First-principles data

Q: What does PBEsol on HSE06 bands give for hole-type charge carriers in delafossite CuInO2 (remark: The power factor isn't converged with the carriers' mesh of wavevectors)?
A: The drift mobility at room temperature is 10 cm²/Vs, the weighted mobility μw at room temperature is 310 cm²/Vs, the diffusivity at room temperature is 0.26 cm²/s, the momentum relaxation time at room temperature is 14 fs, the acoustic-mode share of the electrical resistance to the nearest 5 per cent is 10 and the conductivity effective mass m*c at room temperature is 2.4 m₀.

Task: estimate the r²SCAN result for MgZnO2 in P3m1.
Answer: αe 1.09, e⁻ polaron binding energy 85 meV, electron polaron mass 0.35 m₀, hole Fröhlich coupling constant 2.78, binding energy E_pol of a hole polaron 223 meV and effective mass of the hole polaron 4.4 m₀

Q: What does r2SCAN+SOC give for conduction-band electrons in Mg2C3 in C2/m?
A: The thermopower at room temperature for a doping level of 1e+18 cm⁻³ is -414 μV K⁻¹, the thermopower at room temperature for a doping level of 1e+19 cm⁻³ is -225 μV K⁻¹, the thermopower at room temperature for a doping level of 1e+20 cm⁻³ is -104 μV K⁻¹ and the thermopower at room temperature for a doping level of 1e+21 cm⁻³ is -44 μV K⁻¹.

Q: What does HSE06+SOC give for conduction-band electrons in orthorhombic perovskite NaTaO3 in Pnma?
A: The thermopower at room temperature for a doping level of 1e+18 cm⁻³ is -481 μV K⁻¹, the thermopower at room temperature for a doping level of 1e+19 cm⁻³ is -294 μV K⁻¹, the thermopower at room temperature for a doping level of 1e+20 cm⁻³ is -153 μV K⁻¹ and the thermopower at room temperature for a doping level of 1e+21 cm⁻³ is -65 μV K⁻¹.

Task: estimate the r²SCAN result for La2P3N7 in C2/c.
Answer: rms atomic displacement of lanthanum per Cartesian direction at 0 K 0.031 Å, rms atomic displacement of phosphorus per Cartesian direction at 0 K 0.037 Å and rms atomic displacement of nitrogen per Cartesian direction at 0 K 0.052 Å

Task: estimate the r²SCAN result for Zn2SiO4 in I-42m.
Answer: αe 1.59, e⁻ polaron binding energy 108 meV, electron polaron mass 0.50 m₀, hole Fröhlich coupling constant 3.63, binding energy E_pol of a hole polaron 253 meV and effective mass of the hole polaron 4.5 m₀

Q: What does r²SCAN give for Ag2MgF8 in P21/c (T = 300 K)?
A: The median speed of the phonons responsible for heat conduction along the easiest heat-flow direction is 1.5 km/s and the median phonon lifetime (heat-carrying modes, κ_max direction) is 5.5 ps.

Task: estimate the r2SCAN+SOC result for conduction-band electrons in FeZrTe in F-43m (remark: The undoped crystal's own electrons and holes change the coefficient by 10 μV/K or more up to 10¹⁸ per cm³ at 900 K, and the second set's often at heavier doping and lower temperature too. Those values hang on the gap, and on giving electrons and holes the same relaxation time. r2SCAN usually makes a gap too narrow. HSE06 gives these bands a gap of 1.77 eV).
Answer: (PF/τ)_max (300 K) 46 ×10¹⁰ W/(m K² s), (PF/τ)_max (600 K) 93 ×10¹⁰ W/(m K² s) and (PF/τ)_max (900 K) 120 ×10¹⁰ W/(m K² s)

Q: What does r²SCAN give for Sr2Nb5O9 in P4/mmm?
A: The calculated band gap is 0.00 eV.

Task: estimate the r2SCAN+rVV10 result for BaSb2S4 in P21/c.
Answer: rms atomic displacement of barium per Cartesian direction at 0 K 0.043 Å, rms atomic displacement of antimony per Cartesian direction at 0 K 0.042 Å and rms atomic displacement of sulfur per Cartesian direction at 0 K 0.058 Å

Task: estimate the r²SCAN result for FeAl3 in P42/mnm.
Answer: electronic part of the relative permittivity (εel) 21.2, ionic permittivity 19.1, optical index n 4.61, optical anisotropy Δn 0.163, sub-bandgap reflectance 0.414 and electronic polarizability volume 12.7 Å³ per formula unit

Q: What does r²SCAN give for U2OsAl3 in P63/mmc?
A: The phonon contribution to the Helmholtz free energy (T = 50 K) is 34 meV atom⁻¹, the phonon contribution to the Helmholtz free energy (T = 100 K) is 30 meV atom⁻¹, the phonon contribution to the Helmholtz free energy (T = 200 K) is 11 meV atom⁻¹, the phonon contribution to the Helmholtz free energy (T = 298 K) is -18 meV atom⁻¹, the phonon contribution to the Helmholtz free energy (T = 600 K) is -150 meV atom⁻¹ and the phonon contribution to the Helmholtz free energy (T = 1000 K) is -384 meV atom⁻¹.

Q: What does HSE06+SOC give for hole-type charge carriers in ZnAlPS in R3m?
A: The thermopower at 600 K for a doping level of 1e+18 cm⁻³ is 633 μV K⁻¹, the thermopower at 600 K for a doping level of 1e+19 cm⁻³ is 436 μV K⁻¹, the thermopower at 600 K for a doping level of 1e+20 cm⁻³ is 244 μV K⁻¹ and the thermopower at 600 K for a doping level of 1e+21 cm⁻³ is 90 μV K⁻¹.

Q: What does r²SCAN give for Ag2InBS4 in I-4?
A: The max. polar LO freq. is 621 cm-1.

Task: estimate the r2SCAN+U and HSE06 result for V3Si2O8 in Pc.
Answer: largest thickness-shear coupling k² 4.5 %, max. e31,f (clamped film) 1.16 C/m² and energy harvesting figure of merit in the optimum orientation 8.4 GPa

Q: What does HSE06+SOC give for holes in YScO3 in Imma?
A: The (PF/τ)_max (300 K) is 5.0 ×10¹⁰ W/(m K² s), the (PF/τ)_max (600 K) is 13 ×10¹⁰ W/(m K² s) and the (PF/τ)_max (900 K) is 24 ×10¹⁰ W/(m K² s).